DFT results

CaPtPdAl2 [P4/nmm], neutral Pt-on-Al antisite (4-fold site), 30-atom cell, from the pure elements by PET-MAD-S 1.6 (machine-learned potential) => defect formation energy 0.86 eV
TiTaGe [P-62m, no. 189] by DFT (r2SCAN) => near-Fermi-level density of states (DOS, window half-width ≈ 0.4 eV) 0.737 states/eV per atom